DFT results

When amorphous Hf0.6Mg0.4O1.6 on 4H-SiC is calculated with r²SCAN with hybrid band edges (remark: a learned potential made the glass; this method failed a lab check: barrier for electrons), the electron barrier is 0.804 eV.
When a SrWO4(001)/Ge(100) stack is calculated with r²SCAN+rVV10 with HSE06 band edges, the valence offset (film less substrate) is -5.32 eV and the conduction offset (film less substrate) is -0.0379 eV.
When KHoS2(10-14) deposited on In6S7(100) is calculated with r²SCAN+rVV10, the work of separation is 0.723 J/m², the shortest distance across is 2.64 Å and the interface dipole is -0.672 eV.
We ran r²SCAN+rVV10 on MoP(0001) deposited on Li2O(111) and found that its shortest distance across is 2.40 Å and its interface dipole is 3.66 eV.
When In0.3125Ga0.6875As0.25Sb0.75/Al0.375Ga0.625As0.0625Sb0.9375 on GaSb(001) is calculated with HSE06 + SOC, the electron barrier from the first layer into the second is 0.590 eV, the hole barrier from the first layer into the second is 0.107 eV, the calculated first layer's gap is 0.313 eV and the calculated second layer's gap is 1.01 eV.
We ran r²SCAN+rVV10 with HSE06 band edges on Zn2V2O7(110) covered by Pt(111) (remark: this method failed a lab check: a barrier's change between two metals on one substrate) and found that its electron barrier is 0.575 eV and its hole barrier is 2.88 eV.
We ran r²SCAN+rVV10 with HSE06 band edges on a hexagonal MoS2(0001)/Ag2ZnSnS4(001) stack and found that its valence offset (film less substrate) is -0.538 eV and its conduction offset (film less substrate) is -0.417 eV.
We ran r²SCAN with HSE06 band edges on the interface between AlMo and HfSiO4 (remark: a learned potential made the glass; doubtful) and found that its hole barrier is 4.90 eV.
We ran r2SCAN on perovskite-type RbTaO3 and found that its net magnetic moment is 0.00 μB per atom.
We ran r²SCAN+rVV10 with HSE06 band edges on Pnma BaCu2S2(100) on Fm-3m MgS(100) and found that its valence offset (film less substrate) is 1.44 eV and its conduction offset (film less substrate) is -0.361 eV.
We ran r²SCAN+rVV10 with HSE06 band edges on a 1T-TaSe2 contact to 1L-α-In2Se3 (octahedral In down) (remark: this method failed a lab check: a barrier's change between two contacts, against spectra) and found that its electron barrier is -0.115 eV and its hole barrier is 1.65 eV.
When the junction between In0.1875Ga0.8125As0.3125P0.6875 and In0.1875Al0.8125As0.3125P0.6875, coherently strained to (001)-oriented GaAs is calculated with HSE06 + SOC, the electron barrier from the first layer into the second is -0.231 eV, the hole barrier from the first layer into the second is 0.474 eV, the calculated first layer's gap is 1.74 eV and the calculated second layer's gap is 1.99 eV.
When Ta3N5(001) deposited on BaO(100) is calculated with r²SCAN+rVV10, the work of separation is 1.66 J/m², the shortest distance across is 1.98 Å and the interface dipole is 2.17 eV.
When Fm-3m NbN(100) on Pnma YScO3(001) is calculated with r²SCAN+rVV10 (remark: this method failed a lab check: work of separation), the work of separation is 2.24 J/m².
When Fm-3m Cu(110) on Pm-3m CsBr(110) is calculated with r²SCAN+rVV10, the shortest distance across is 2.63 Å and the interface dipole is 1.95 eV.
We ran r²SCAN+rVV10 on NiSi(111) deposited on Al2Ge2O7(100) (remark: this method failed a lab check: work of separation) and found that its work of separation is 1.35 J/m².
We ran r²SCAN+rVV10 with HSE06 band edges on a BaAl2O4(0001)/KCuO2(010) stack and found that its valence offset (film less substrate) is 0.804 eV and its conduction offset (film less substrate) is 3.50 eV.
We ran r²SCAN+rVV10 with HSE06 band edges on a CaAl4O7(110)/KF(100) stack and found that its valence offset (film less substrate) is 2.77 eV and its conduction offset (film less substrate) is 0.254 eV.
When the (103) surface of defect chalcopyrite ZnGa2Te4 (I-4) is calculated with r²SCAN+rVV10, the surface energy is 0.53 J/m².
We ran r²SCAN+rVV10 on CuSbS2(001) deposited on K2HgO2(001) and found that its work of separation is 0.401 J/m², its shortest distance across is 1.98 Å and its interface dipole is 2.09 eV.
When InGaP2(001) covered by ZrSi2 is calculated with r2SCAN, the interface energy is -0.549 J/m².
When EuAu4Si2 (Cmmm) is calculated with r2SCAN, the energy given off on taking up solid Mg is 1.19 eV per Mg atom and the mass that the first step takes up as Mg is 1.6 %.
When Mg(0001) deposited on CrB4(001) is calculated with r²SCAN+rVV10, the work of separation is 2.59 J/m², the shortest distance across is 2.35 Å and the contact potential is -0.992 eV.
We ran r²SCAN+rVV10 on RuAl(100) deposited on PbCl2(101), coincidence cell 2 (remark: this method failed a lab check: work of separation) and found that its work of separation is 1.62 J/m².